First-principles data

- In2GaAlO6 in P-6m2, -0.75% biaxial strain in the (0001) plane: GGA-PBE (remark: doubtful) directionally averaged hole effective mass (harmonic mean) 2.019 m_0
- WReS3Se in P3m1: PBE+D3(BJ) volume per atom 18 Å^3/atom